First-principles data

Crystal  Symmetry  System  Functional  Remark  Result
Mg2BiAsO6  Cmcm  Cl substituting for O (4-fold site), 1 in 24  HSE  doubtful  net spin magnetic moment per cell 0.250 μB; largest atomic spin magnetic moment 0.051 μB
BaZnSe2 (101)  #84  thickness t = 8.5 Å  EV93  -  electron affinity (EA) 2.74 eV
RuIr3 (111)  #221  thickness t = 4.4 Å  r²SCAN  doubtful  DOS within ~0.2 eV of EF 1.565 states/eV per atom
Cd2Hg3ZnSe6  #156  neutral selenium-on-mercury antisite (site 3 of 3), cell size N_atoms = 36  HSEsol  -  calculated max. energy gap near EF 0.790 eV; calculated gap between the highest occupied and lowest unoccupied levels 0.790 eV
rutile SnO2  -  selenium at the oxygen position, 12.5% Se doping  HSE  -  c 3.215 angstrom; average distance from the dopant site to its 3 nearest neighbors 2.493 angstrom; volumetric strain based on volume per atom 14.89 %
Ba2Ag3ZnAl4  #115  neutral barium self-interstitial, cell size N_atoms = 30  r²SCAN  -  largest host-atom relaxation distance 2.017 angstrom
Au5Cu3Sn8  #156  -  r²SCAN  -  DOS within ~0.4 eV of EF 0.326 states/eV per atom
BiMnSe3 (100)  #11  thickness t = 12.0 Å  r²SCAN  -  total magnetic moment per atom 0.80 μB/atom
Sc5Ag4Zn (101)  #123  thickness t = 9.9 Å  SOGGA  -  DOS within ~0.2 eV of EF 1.196 states/eV per atom
SrNiO3  #186  -  LDA+U  -  calculated energy band gap 1.45 eV
In6AlGa3P10  #6  -  SOGGA  -  enthalpy of formation -0.22 eV/atom
SrMnP  #129  neutral strontium vacancy, 24 atoms per supercell, pure elements as reference  r²SCAN  doubtful: it includes the strain energy of another functional's geometry  ΔEf 1.92 eV